Cl6CsNaSr2 (R3, No. 146) by PET-MAD-S 1.6+D3(BJ) (machine-learned potential) -> average volume per atom 32 A^3/atom